[WC] HfGeTiSiO8 (I-4m2) (remark: doubtful: it includes the strain energy of another functional's geometry): energy of mixing ΔE_mix (reference states: HfGeSi₂O₈ and HfGeTi₂O₈, both in space group I-4m2) = 72.07 meV per atom